RPBE on rescaled r2SCAN geometries predicts that a freestanding (100) thin film (t = 1.73 nm) of niobium arsenide (NbAs) (I4₁md) (at 300 K, for charge transport in the [010] direction in a slab of 10 atomic planes) (remark: not checked against measurements; functionals differ widely on its moments; very sensitive to the Fermi level) has a ballistic conductance per width of 3.45 G₀/nm, a ballistic conductance per cross-sectional area of 0.153 ×10¹⁵ S/m², a ratio to the bulk's ballistic conductance per area of 2.86, a ratio to the bulk's conductivity (at the same constant relaxation time) of 1.07 and a share of the ballistic conductance in the majority spin channel of 42 %.
r²SCAN gives a freestanding (112) thin film (t = 0.94 nm) of Al₃Hf (I4/mmm) (TiAl3-type structure, 4 atomic layers, 300 K, conduction along [11̄0]) (remark: not checked against measurements) a ballistic conductance per width of 4.28 G₀/nm, a ballistic conductance per cross-sectional area of 0.353 ×10¹⁵ S/m², a ratio to the bulk's ballistic conductance per area of 0.758 and a ratio to the bulk's conductivity (at the same constant relaxation time) of 0.391.
PBEsol + non-self-consistent spin-orbit coupling on rescaled r2SCAN geometries gives a freestanding (110) thin film (t = 4.01 nm) of ruthenium aluminide (RuAl) (Pm3̄m) (at 300 K, for charge transport in the [001] direction in a slab of 19 atomic planes) (remark: not checked against measurements; a slightly lower magnetic state may exist) a ballistic conductance per width (Fermi level shifted by -0.2 eV) of 63.9 G₀/nm, a ballistic conductance per width (Fermi level shifted by -0.1 eV) of 63.8 G₀/nm, a ballistic conductance per width (Fermi level shifted by +0.1 eV) of 56.8 G₀/nm and a ballistic conductance per width (Fermi level shifted by +0.2 eV) of 51.6 G₀/nm.
PBEsol + non-self-consistent spin-orbit coupling gives a free-standing 0.68 nm thick (111) film of Pt (Fm-3m) (3 atomic layers, with 7.5 Cl atoms/nm² adsorbed in an ordered layer on the top face, 300 K, current along [1-21]) (remark: not checked against measurements; the adsorbed atoms are so close that they probably repel and overlap) a ballistic conductance per width (Fermi level shifted by -0.2 eV) of 12.1 G₀/nm, a ballistic conductance per width (Fermi level shifted by -0.1 eV) of 12.4 G₀/nm, a ballistic conductance per width (Fermi level shifted by +0.1 eV) of 11.6 G₀/nm and a ballistic conductance per width (Fermi level shifted by +0.2 eV) of 10.8 G₀/nm.
PBEsol + non-self-consistent spin-orbit coupling on rescaled r2SCAN geometries gives a freestanding (100) thin film (t = 1.18 nm) of Mo₃Al (Pm3̄n) (9-layer slab, Al/Mo-terminated on both sides, transport along the lower-conductivity in-plane <100> direction at 300 K) (remark: not checked against measurements) a ballistic conductance per width of 8.45 G₀/nm, a ballistic conductance per cross-sectional area of 0.560 ×10¹⁵ S/m², a ratio to the bulk's ballistic conductance per area of 1.01 and a ratio to the bulk's conductivity (at the same constant relaxation time) of 0.667.
r²SCAN predicts that a freestanding (100) thin film (t = 0.2 nm) of triniobium aluminide (Nb₃Al) (Pm3̄n) (1-layer slab, Al/Nb termination on both surfaces, 300 K, transport along the higher-conductance in-plane ⟨100⟩ direction) (remark: not checked against measurements; magnetic here, unlike the bulk, perhaps spuriously; functionals differ widely on its moments; another spin state competes) has a ballistic conductance per width of 2.67 G₀/nm, a ballistic conductance per cross-sectional area of 1.06 ×10¹⁵ S/m², a ratio to the bulk's ballistic conductance per area of 1.10, a ratio to the bulk's conductivity (at the same constant relaxation time) of 3.85 and a share of the ballistic conductance in the majority spin channel of 62 %.
PBEsol on rescaled r2SCAN geometries gives a freestanding (110) thin film (t = 4.06 nm) of ScAl (Pm3̄m) (at 300 K, for charge transport in the [11̄0] direction in a slab of 17 atomic planes) (remark: not checked against measurements) a ballistic conductance per width (Fermi level shifted by -0.2 eV) of 19.2 G₀/nm, a ballistic conductance per width (Fermi level shifted by -0.1 eV) of 18.4 G₀/nm, a ballistic conductance per width (Fermi level shifted by +0.1 eV) of 18.5 G₀/nm and a ballistic conductance per width (Fermi level shifted by +0.2 eV) of 20.5 G₀/nm.
r²SCAN predicts that a freestanding (001) thin film (t = 0.57 nm) of tantalum phosphide (TaP) (I4₁md) (thickness: 4 atomic layers, termination: asymmetric (Ta on top), top-side adsorbate: ordered H at 9 atoms/nm², temperature: 300 K, transport axis: in-plane <100> with the lower conductance) (remark: not checked against measurements; the relaxation wasn't fully converged; magnetic here, unlike the bulk, perhaps spuriously; functionals differ widely on its moments) has a ballistic conductance per width (Fermi level shifted by -0.2 eV) of 3.58 G₀/nm, a ballistic conductance per width (Fermi level shifted by -0.1 eV) of 3.12 G₀/nm, a ballistic conductance per width (Fermi level shifted by +0.1 eV) of 2.24 G₀/nm and a ballistic conductance per width (Fermi level shifted by +0.2 eV) of 2.21 G₀/nm.
RPBE on rescaled r2SCAN geometries gives a free-standing 0.72 nm thick (0001) film of TaN (P-6m2) (5 atomic layers, both faces Ta-terminated, with 6.7 F atoms/nm² adsorbed in an ordered layer on the top face, 300 K, current along [11-20]) (remark: not checked against measurements; functionals differ widely on its moments) a ballistic conductance per width of 4.63 G₀/nm, a ballistic conductance per cross-sectional area of 0.493 ×10¹⁵ S/m², a ratio to the bulk's ballistic conductance per area of 11.9, a ratio to the bulk's conductivity (at the same constant relaxation time) of 10.2 and a ratio to the clean film's ballistic conductance (along the same crystal direction) of 0.565.
RPBE on rescaled r2SCAN geometries predicts that a freestanding (100) thin film (t = 1.1 nm) of copper dialuminide (CuAl₂) (I4/mcm) (ordered hydrogen adsorption at 3.5 atoms/nm² on the upper face of a slab of 11 atomic planes, each side ending in Al initially 1.09 Å from the Al plane beneath, conduction along [001] at 300 K) (remark: not checked against measurements; partly reconstructed from the ideal cut) has a ballistic conductance per width (Fermi level shifted by -0.2 eV) of 12.0 G₀/nm, a ballistic conductance per width (Fermi level shifted by -0.1 eV) of 12.3 G₀/nm, a ballistic conductance per width (Fermi level shifted by +0.1 eV) of 10.8 G₀/nm and a ballistic conductance per width (Fermi level shifted by +0.2 eV) of 10.1 G₀/nm.
RPBE on rescaled r2SCAN geometries gives a freestanding (0001) thin film (t = 1 nm) of Cu₂Al₃ (P3̄m1) (atomic layers: 10, termination: Al on Cu (both faces), unrelaxed first interlayer spacing: 0.95 Å, temperature: 300 K, current direction: [11̄00]) (remark: not checked against measurements) a ballistic conductance per width (Fermi level shifted by -0.2 eV) of 9.19 G₀/nm, a ballistic conductance per width (Fermi level shifted by -0.1 eV) of 9.35 G₀/nm, a ballistic conductance per width (Fermi level shifted by +0.1 eV) of 9.54 G₀/nm and a ballistic conductance per width (Fermi level shifted by +0.2 eV) of 8.25 G₀/nm.
PBEsol + non-self-consistent spin-orbit coupling on rescaled r2SCAN geometries gives a freestanding (111) thin film (t = 1.04 nm) of purple plague (AuAl₂) (Fm3̄m) (atomic layers: 9, termination: Al on Au (both faces), unrelaxed first interlayer spacing: 0.87 Å, temperature: 300 K, current direction: [12̄1]) (remark: not checked against measurements) a ballistic conductance per width of 8.70 G₀/nm, a ballistic conductance per cross-sectional area of 0.649 ×10¹⁵ S/m², a ratio to the bulk's ballistic conductance per area of 0.939 and a ratio to the bulk's conductivity (at the same constant relaxation time) of 0.584.